First-principles data

r2SCAN run on CsCN [Pmmn] (remark: doubtful) finished: hole effective mass mh* harmonically averaged over directions = 2.378 m₀
r2SCAN run on MgSiAs2 [Pna21] finished: hole effective mass mh* harmonically averaged over directions = 0.340 m₀
PBEsol run on Cs2MgPbSe4 [I-42m, tetragonal] finished: hole effective mass mh* harmonically averaged over directions = 0.551 m₀, isotropic shear modulus μ (Hill approximation) = 10.29 GPa, VRH-averaged elastic modulus E = 26.37 GPa, second-order elastic constant C11 = 36.04 GPa, second-order elastic constant C12 = 9.35 GPa
r2SCAN run on Cs3RbBr8 [Cm] (remark: doubtful) finished: hole effective mass mh* harmonically averaged over directions = 1.009 m₀
r2SCAN run on RbTlI2 [R3m, rhombohedral] finished: hole effective mass mh* harmonically averaged over directions = 1.746 m₀
HSE06 run on CsBaN3O6 [R3, rhombohedral] (remark: doubtful) finished: hole effective mass mh* harmonically averaged over directions = 3.106 m₀
AK13 run on In2S2Se [I41md, tetragonal] (remark: doubtful) finished: hole effective mass mh* harmonically averaged over directions = 2.166 m₀
r2SCAN+rVV10 run on Pb6CdSe7 [I4/mmm, tetragonal] finished: hole effective mass mh* harmonically averaged over directions = 0.199 m₀
vdW-DF2 run on CsRbNa2S2 [P4mm, tetragonal] finished: hole effective mass mh* harmonically averaged over directions = 1.415 m₀, isotropic shear modulus μ (Hill approximation) = 10.49 GPa, VRH-averaged elastic modulus E = 27.14 GPa, second-order elastic constant C11 = 40.60 GPa, second-order elastic constant C12 = 8.59 GPa
rVV10 run on CaMgBiCl [R-3m, rhombohedral] finished: hole effective mass mh* harmonically averaged over directions = 0.271 m₀, isotropic shear modulus μ (Hill approximation) = 19.68 GPa, VRH-averaged elastic modulus E = 50.31 GPa, second-order elastic constant C11 = 60.66 GPa, second-order elastic constant C12 = 27.91 GPa
LDA run on CdAt2 [P42/nmc, tetragonal] finished: hole effective mass mh* harmonically averaged over directions = 0.321 m₀, isotropic shear modulus μ (Hill approximation) = 6.37 GPa, VRH-averaged elastic modulus E = 16.99 GPa, second-order elastic constant C11 = 34.05 GPa, second-order elastic constant C12 = 7.18 GPa
PBEsol run on SrIn2S4 [I422, tetragonal] finished: hole effective mass mh* harmonically averaged over directions = 0.850 m₀, isotropic shear modulus μ (Hill approximation) = 19.46 GPa, VRH-averaged elastic modulus E = 49.23 GPa, second-order elastic constant C11 = 55.54 GPa, second-order elastic constant C12 = 19.71 GPa
rMGGAC run on K2MgCdSb2 [P-4m2, tetragonal] (remark: doubtful) finished: hole effective mass mh* harmonically averaged over directions = 0.396 m₀
PBEsol run on Al4CS2O2 [Cmc21, orthorhombic] finished: hole effective mass mh* harmonically averaged over directions = 0.669 m₀, Γ-point frequency of the computational cell's topmost phonon branch = 829.3 cm-1
r2SCAN run on CoIr3Sb4Se4 [R3, rhombohedral] finished: hole effective mass mh* harmonically averaged over directions = 0.400 m₀
PBEsol run on Au2CaSnS3Te [Cm] (remark: doubtful) finished: hole effective mass mh* harmonically averaged over directions = 0.665 m₀